Simulation summary

Compound & Symmetry & Case & Method & Calculated band gap Eg [eV] \\
\hline
Hf₃SnO₈ & P4̄3m & - & SCAN & 4.69 \\
Ba₂Pt (112̄0) surface & R3̄m & 11.3 Å thick film & GGA-PBEsol & 0.00 \\
MgLa₂Zn (110) surface & P4/mmm & 8.0 Å thick film & vdW-DF-cx & 0.00 \\
HfIr2Zn & Fm-3m & (110) surface, 6.6 Å film & optB86b-vdW & 0.00 \\
Pb3CdSSe3 & Cm & (010) surface, 6.3 Å film & LDA & 0.46 \\
Zr₂PtGe & - & (010) slab, slab thickness of about 8 Å, surface indexed in the ordered cell & HISS & 0.00 \\
TaNiRh & C2 & - & GGA-PBEsol & 0.00 \\
YbCeSe₃ (110) surface & Cmcm & 7.6 Å thick film & HSE06 & 0.50 \\